## one F atom on free-standing graphene with a divacancy rebuilt as three pentagons and three heptagons, at the transition state for passing through
rev-vdW-DF2 on r²SCAN+rVV10 geometries results
remark: bonds of the sheet break open; the spin state depends on the k-mesh
net spin moment: 0.00 μB

## Si-doped Σ5 (210)[001] symmetric tilt grain boundary in bcc W, substituting for W, 1.11 solute atoms per nm²
PBEsol + SOC + Landauer transport results
remark: the same calculation in r2SCAN missed its lab check on pure metals' clean boundaries; the functionals differ widely on the added resistance; may not be converged
specific resistance added to the clean boundary's: 0.020 fΩ m²
specific resistance: 1.61 fΩ m²
mean electron reflection probability: 56.0 %
Landauer conductance per area: 0.3481 ×10¹⁵ S/m²

## model of the nitrided Si(001)–SiO2 interface, O atom (bonded to 2 Si at 1.63 to 1.65 Å with an angle of 168°; 2.9 Å from the defect's centre; 1.3 Å into the amorphous SiO2 from the interface) at a regular Si-Si bond with added N (charge 0; spin moment 1 μB; 1.2 Å into the Si from the interface) in a stack
PBEsol ΔSCF on HSE06 geometries results
remark: atoms' shifts narrowly missed their lab check; one small model of the interface
initial-state part of the O 1s shift (relative to the same atom without the defect): -0.16 eV
final-state (screening) part of the O 1s shift (relative to the same atom without the defect): -0.09 eV

## α-Al2O3 [R-3c], Ga on Al's site next to Ga on Al's site, charge -1, spin 1/2, about C1 symmetry, nucleus: Ga with 4 O at 1.98 to 2.27 Å, part of the defect and with the most spin
DD-PBE0 on HSE06 geometries results
remark: this charge is never the stable one
quadrupole coupling eQVzz/h of ⁶⁹Ga: 21.9 MHz
net spin on the atom (in its Voronoi cell): 0.444 electrons

## vacuum-separated Hf0.5Zr0.5O2 (100) slab containing 6 cation planes and constructed from the non-centrosymmetric orthorhombic structure (space group Pca2_1), polar axis c, Hf and Zr in alternate planes, 1×2 cell, bare, doped with 2 Dy for Hf and 1 O vacancy per 51 Å² cell, dopants in the outermost cation layer at the face with the lower vacuum level before doping
LDA on r²SCAN+rVV10 geometries results
remark: the same calculation in r2SCAN+rVV10 missed its lab check; the doped film is only metastable; the doped film is only metastable with the dopants in the middle; includes a rearrangement of a face with the dopants in the middle
segregation energy from the film's middle (negative if favorable): -0.504 eV per Dy

## cubic ordered Ga0.875Al0.125As [F-43m], Gd_Al, an ordered alloy, with the pure elements as reservoirs
rev-vdW-DF2 with HSE06 band edges results
remark: the guest's 4f shell is frozen; not checked against measurements
formation energy with Fermi level in mid gap: 0.47 eV
most stable charge with Fermi level in mid gap: 0.00 e

## bare tetragonal SrTiO3(001), TiO2-ended, ordered monolayer of the phosphonic acid C8H19O3P (R-PO(OH)2 → RPO3H* + H*, R = octyl, H* on a surface anion), 3.3 molecules per nm², 1 per cell
optB88-vdW on rev-vdW-DF2 geometries results
remark: this kind of calculation missed its lab check; such changes were mostly too negative
change in work function on coating (the step in the vacuum level, with no band bending): -0.91 eV

## diffusion of the interstitial B along the coincidence interface of tetragonal MoSi2(110) with Ta-terminated WC-type TaN(0001), matched at 4:9 surface cells, rotated by 0.1°, TaN strained by 2.8% and 2.5%
RPBE results
remark: the same calculation in r2SCAN missed its lab check; an idealized interface
segregation energy from the same defect in bulk MoSi2 (negative if bound): -1.77 eV